C12H12N4 (C2/c)
functional: r2SCAN+rVV10
mean C Bader volume: 10.4 Å3
mean H Bader volume: 5.4 Å3
mean N Bader volume: 13.8 Å3

C$_{14}$H$_{14}$IN$_3$O$_2$ (P$\bar{1}$)
functional: r2SCAN+rVV10
mean C Bader volume: 10.1 Å3
mean H Bader volume: 6.5 Å3
mean O Bader volume: 14.0 Å3
mean N Bader volume: 12.7 Å3
mean I Bader volume: 41.9 Å3

NbLa$_2$RbO$_6$ (C2/m)
functional: DFT (r2SCAN)
mean Rb Bader volume: 22.8 Å3
mean La Bader volume: 18.7 Å3
mean Nb Bader volume: 10.4 Å3
mean O Bader volume: 15.2 Å3

AlRh$_4$Sc$_5$ (P4/mmm)
functional: DFT (r2SCAN)
mean Sc Bader volume: 10.5 Å3
mean Rh Bader volume: 23.6 Å3
mean Al Bader volume: 23.9 Å3

Fe$_2$MoV$_3$ (Cmmm)
functional: DFT (r2SCAN)
mean V Bader volume: 10.8 Å3
mean Mo Bader volume: 17.7 Å3
mean Fe Bader volume: 14.8 Å3

HfCoF$_6$ (C2/m)
functional: r2SCAN+U+rVV10
mean Co Bader volume: 9.4 Å3
mean Hf Bader volume: 9.8 Å3
mean F Bader volume: 14.2 Å3

Ac3FeGa2O9 (P-3m1)
functional: r2SCAN+U
mean Fe Bader volume: 7.0 Å3
mean Ga Bader volume: 6.5 Å3
mean Ac Bader volume: 19.8 Å3
mean O Bader volume: 11.8 Å3

L12 Rh$_3$Sc
functional: DFT (r2SCAN)
mean Sc Bader volume: 9.2 Å3
mean Rh Bader volume: 16.6 Å3

AlCuSc$_4$ (Cm)
functional: DFT (r2SCAN)
mean Sc Bader volume: 16.9 Å3
mean Cu Bader volume: 28.5 Å3
mean Al Bader volume: 30.3 Å3

monoclinic La4S2SbSi (P2/m)
functional: r2SCAN+rVV10
mean La Bader volume: 23.5 Å3
mean Si Bader volume: 36.3 Å3
mean Sb Bader volume: 40.7 Å3
mean S Bader volume: 30.6 Å3

SnRh$_2$S$_3$ (P$\bar{3}$m1)
functional: DFT (r2SCAN)
mean Rh Bader volume: 15.5 Å3
mean Sn Bader volume: 18.8 Å3
mean S Bader volume: 19.2 Å3

Zr2VSi2 (P4/mbm)
functional: DFT (r2SCAN)
mean Zr Bader volume: 14.8 Å3
mean V Bader volume: 14.9 Å3
mean Si Bader volume: 20.6 Å3

PtNiCaO$_4$ (Imma)
functional: r2SCAN+U
mean Ca Bader volume: 13.5 Å3
mean Ni Bader volume: 9.5 Å3
mean Pt Bader volume: 13.2 Å3
mean O Bader volume: 12.7 Å3

Sc$_4$Si$_2$C (C2/m)
functional: DFT (r2SCAN)
mean Sc Bader volume: 12.0 Å3
mean Si Bader volume: 27.8 Å3
mean C Bader volume: 18.8 Å3

IrYbGe (Pnma)
functional: DFT (r2SCAN)
mean Yb Bader volume: 14.8 Å3
mean Ir Bader volume: 23.5 Å3
mean Ge Bader volume: 16.7 Å3

NiTi4S8 (C2/m)
functional: DFT (r2SCAN)
mean Ni Bader volume: 10.3 Å3
mean Ti Bader volume: 8.8 Å3
mean S Bader volume: 23.0 Å3

GaAu (Pnma)
functional: DFT (r2SCAN)
mean Au Bader volume: 21.6 Å3
mean Ga Bader volume: 13.9 Å3

Mo$_2$ThCsO$_8$Cl (P2$_1$/c)
functional: DFT (r2SCAN)
mean Cs Bader volume: 38.4 Å3
mean Th Bader volume: 17.4 Å3
mean Mo Bader volume: 10.9 Å3
mean O Bader volume: 16.9 Å3
mean Cl Bader volume: 33.9 Å3

Cu$_2$YP$_2$ (P$\bar{3}$m1)
functional: DFT (r2SCAN)
mean Y Bader volume: 14.5 Å3
mean Cu Bader volume: 13.1 Å3
mean P Bader volume: 21.7 Å3

Ba$_6$CmO$_8$ (Fm$\bar{3}$m)
functional: DFT (r2SCAN)
mean Ba Bader volume: 25.8 Å3
mean atomic basin volume of curium from Bader analysis: 16.0 Å3
mean O Bader volume: 18.0 Å3

YTlNa$_2$Cl$_6$ (R$\bar{3}$)
functional: r2SCAN+rVV10
mean Na Bader volume: 9.5 Å3
mean Tl Bader volume: 32.2 Å3
mean Y Bader volume: 13.9 Å3
mean Cl Bader volume: 35.8 Å3

YAsO3 (R-3)
functional: r2SCAN+rVV10
mean Y Bader volume: 14.1 Å3
mean As Bader volume: 17.8 Å3
mean O Bader volume: 16.5 Å3

CdLuRbTe$_3$ (Cmcm)
functional: r2SCAN+rVV10
mean Rb Bader volume: 29.3 Å3
mean Lu Bader volume: 16.1 Å3
mean Cd Bader volume: 21.7 Å3
mean Te Bader volume: 46.3 Å3

Np$_3$MnLi$_3$Se$_8$ (R$\bar{3}$m)
functional: DFT (r2SCAN)
mean Li Bader volume: 4.0 Å3
mean Mn Bader volume: 12.1 Å3
mean Np Bader volume: 21.2 Å3
mean Se Bader volume: 35.1 Å3

Ca3Pd2Zn2 (Pbcm)
functional: DFT (r2SCAN)
mean Ca Bader volume: 15.4 Å3
mean Pd Bader volume: 29.7 Å3
mean Zn Bader volume: 26.1 Å3

CoZnGeO$_4$ (P4$_1$22)
functional: r2SCAN+U
mean Zn Bader volume: 10.7 Å3
mean Co Bader volume: 8.9 Å3
mean Ge Bader volume: 6.1 Å3
mean O Bader volume: 11.7 Å3

BaAgF5 (P-1)
functional: DFT (r2SCAN)
mean Ag Bader volume: 13.2 Å3
mean Ba Bader volume: 24.0 Å3
mean F Bader volume: 13.9 Å3

C18H15Br2NO2 (Pc)
functional: r2SCAN+rVV10
mean C Bader volume: 10.1 Å3
mean H Bader volume: 6.4 Å3
mean O Bader volume: 16.5 Å3
mean N Bader volume: 12.9 Å3
mean Br Bader volume: 37.6 Å3

C$_{12}$H$_9$Cl$_2$N$_3$O$_4$ (P$\bar{1}$)
functional: r2SCAN+rVV10
mean C Bader volume: 8.5 Å3
mean H Bader volume: 4.2 Å3
mean O Bader volume: 16.4 Å3
mean N Bader volume: 14.9 Å3
mean Cl Bader volume: 30.0 Å3

Ni$_2$NbTeSe (Pnma)
functional: r2SCAN+rVV10
mean Ni Bader volume: 12.3 Å3
mean Nb Bader volume: 13.4 Å3
mean Te Bader volume: 28.4 Å3
mean Se Bader volume: 26.1 Å3

FeHfSc$_2$ (Cmcm)
functional: DFT (r2SCAN)
mean Sc Bader volume: 13.2 Å3
mean Hf Bader volume: 27.5 Å3
mean Fe Bader volume: 26.3 Å3

RuEuCa$_2$O$_6$ (Pc)
functional: DFT (r2SCAN)
mean Ca Bader volume: 11.4 Å3
mean Eu Bader volume: 15.4 Å3
mean Ru Bader volume: 9.7 Å3
mean O Bader volume: 13.5 Å3